Computed values

* CuAu-type InGaAs2: AMSET without the carriers' screening of phonons (r2SCAN's bands fitted to HSE06's, with spin-orbit coupling) μ_h (AMSET, 300 K) 354 cm2/V·s, maximum p-type power factor at 300 K from AMSET 16.8 μW/(cm K²), Seebeck coefficient calculated with AMSET at 300 K and a hole concentration of 10¹⁹ cm⁻³ 217 μV/K, maximum p-type thermoelectric figure of merit at 300 K (assumed κ_L) 0.30, hole drift mobility along the second-best axis at T = 300 K from AMSET 415 cm2/V·s, inverse hole lifetime due to polar phonons in the impurity-free crystal at 300 K 13.1 per ps
* Cu1 Rh1 V6(111) surface (Pm-3): DFT (r2SCAN) surface energy σ 2.93 J/m^2
* Li2Sn2S3 (C2/m): r2SCAN+rVV10 magnetic moment 0.00 μB/atom
* B2 Ir3 Nd1 (P6/mmm): DFT (r2SCAN) compression modulus 250 GPa
* rosiaite-type MnSb2O6: DFT (r2SCAN) compression modulus 131 GPa
* Dy1 Hg6(001) surface (P4/mmm): DFT (r2SCAN) surface energy σ 0.52 J/m^2
* La2 O5 Sr2 (Cmce): hybrid DFT (HSE06) computed E_g^dir 4.95 eV
* Hg3 Mo1 O6 (P-1): hybrid DFT (HSE06) computed bandgap energy 2.44 eV
* Al1 O5 Ti2 (Cmcm): r2SCAN+U (remark: the magnetic order is undecided) magnetic moment 0.12 μB/atom
* Ag3 Hg2 In3 Te8 (P-4): DFT (r2SCAN) λ (r2SCAN, 0.1 holes/atom) 0.27, r2SCAN ω_ln for hole doping of 0.1 per atom 5.2 meV, superconducting T_c from an anisotropic r2SCAN calculation at a hole concentration of 0.1 per atom 0.0 K, SC transition temperature (r2SCAN, hole-doped, 0.1 h⁺/atom) 0.0 K
* Ba1 Te8 Zr4 (R-3m): Ziman's formula (on r2SCAN's electron-phonon coupling, with PBEsol's spin-orbit correction) temperature coefficient of the phonon-limited resistivity at 300 K (r2SCAN, with any spin-orbit correction) 0.342 % per K
* Fe1 Mg1 O12 P3 Ti1 (R3c): r2SCAN+U crystal density 3.17 g/cm^3, E_hull (compound itself excluded from the hull) 3 meV per atom
* Au1 Si3 Y2 (Fmmm): r2SCAN, from the optical spectrum intraband plasma frequency 2.96 eV
* F5 Li5 Ni2 O2 (I4/mmm): r2SCAN+U crystal density 3.90 g/cm^3, E_hull (compound itself excluded from the hull) 32 meV per atom
* Si1 Zr2 (I4/mcm): r2SCAN, from the optical spectrum intraband plasma frequency 3.60 eV
* Cd1 Cu3 O4 (Pm-3n): r2SCAN+U maximum atomic magnetic moment μ_max 0.60 μ_B, volume magnetization μ_0M 0.00 T, energy gain of the FM state over the most stable alternative spin configuration -70 meV per magnetic atom
* Ca3Ga2O6 (P21): hybrid DFT (HSE06) computed bandgap energy 4.66 eV
* Ba1 Cd1 Rh1(100) surface (C2/m): DFT (r2SCAN) surface energy σ 0.44 J/m^2
* I4 K1 Nb1 S1 (C2): a calculation of effective masses (r2SCAN on HSE06's structure, without spin-orbit coupling) splitting between the spin-up and spin-down conduction band minima 0.00 eV, energy separation to the next conduction band at the CBM 0.59 eV, closest approach in energy of the top valence band to the next lower band around the VBM 0.17 eV, hole effective mass in the lightest direction 0.66 mₑ, maximum eigenvalue of the hole effective-mass tensor 28.52 mₑ, magnitude of the exchange splitting of the valence band edge 0.00 eV
* HgZn2Te3 (Cc): r2SCAN's bands fitted to HSE06's (with spin-orbit coupling) HSE06+SOC band gap of the bands used 1.07 eV
* Ba1 Pd5 Sn3 (Cmcm): DFT (r2SCAN) crystal density 8.73 g/cm^3, E_hull (compound itself excluded from the hull) 1 meV per atom, energy of cohesion 4.23 eV per atom, electronic DOS g(E_F) 0.40 per eV per atom
* Co12 Fe5 Tb2 (R-3m): r2SCAN+DMFT at 600 K with a fixed double counting (remark: 4f levels left out) daylight transmittance of a 10 nm film of the metal from dynamical mean-field theory 20 %, energy gap of the paramagnetic phase in the DMFT optical-response calculation 0.0 eV, DMFT optical spectral weight below 0.5 eV relative to band theory 85 %, α(5000 nm) from DMFT 36.1 per μm, DMFT-calculated reflectivity R at λ = 5000 nm 87 %, α_sol (flat surface, DMFT) 31.6 %
* F6 Mg2 Mn1 (P4_2/mnm), temperature: 300, mass of: Mn, mass: 24.3: Boltzmann equation in r2SCAN+U, with Mn's mass set to 24.3 (remark: without scattering by spins) orientation-averaged phonon thermal conductivity at 300 K from the Boltzmann transport equation using r²SCAN+U and a modified mass for one element 11.37 W/mK, phonon thermal conductivity κ_ph in the best heat-conducting direction at 300 K with the mass of one atomic species altered (Boltzmann transport, r2SCAN with a Hubbard U correction) 13.91 W/mK, lattice thermal conductivity along the least conductive direction at 300 K (BTE, r2SCAN+U, atomic mass of one element modified) 10.10 W/mK, max/min anisotropy of κ_lat at 300 K from the r2SCAN+U phonon BTE with mass substitution on one element 1.38, average isotopically pure lattice thermal conductivity at 300 K (BTE, r2SCAN+U, atomic mass of one element modified) 11.47 W/mK, κ_lat(300 K) along the a axis from the BTE with r2SCAN+U force constants and mass substitution on one element 10.10 W/mK
* PtAu7 (Fm-3m): DFT (r2SCAN) crystal density 19.00 g/cm^3, E_hull (compound itself excluded from the hull) 4 meV per atom, energy of cohesion 3.70 eV per atom, electronic DOS g(E_F) 0.26 per eV per atom